DFT results

formula; symmetry; case; experiment; theory; m_e* [m_e]
ZnCdGeSiO6; R3; uniaxially strained by +3% along [0001], zero transverse strain; -; r²SCAN; 0.28
Zn5Se2Te3; Cm; -; -; GGA-PBE; 0.08
cadmium hafnium chloride (CdHfCl6); R-3m; -; -; rev-vdW-DF2; 1.29
6H-SiC; P6_3mc; (0001) in-plane biaxial strain of +0.8%; unstrained SiC (6H, P63mc): electron mass 0.61 m_e; mBJ; 0.54